Calculations on Zn3BeN2O (P4/mmm) with SevenNet-0 (machine-learned potential) yield a formation energy from the elements of -0.47 eV per atom.
Calculations on BaAg2Sn2 (I4/mmm) ((100) plane strained biaxially by +1.5%, remaining dimensions unchanged) with PET-OMAD-S (machine-learned potential) (remark: without LO-TO splitting) yield a maximum zone-center phonon frequency (no LO-TO splitting) of 145 1/cm.